Computed values

| Compound | Symmetry | Case | Theory | Result |
|---|---|---|---|---|
| Gd2Cu2AlGa5 | Amm2 | - | GGA-PBEsol | density of states N(E) averaged over approximately EF ± 0.2 eV 0.310 states/eV per atom; maximum local spin moment 6.969 μB |
| Ca5MgTe5S | Cm | +0.75% biaxial strain parallel to (100) | HSE12 | calculated bandgap energy 2.66 eV |